Simulation summary

With r2SCAN with semicore states, we obtain for an In atom (bonded to 6 O at 2.09 to 2.47 Å) in amorphous InGaZnO4 of low density (5.53 g/cm³) (defect-free, quenched sample 2) (remark: such values missed their lab check, which had only other elements; a learned potential made the glass) a quadrupole coupling constant C_Q of ¹¹⁵In of 250 MHz.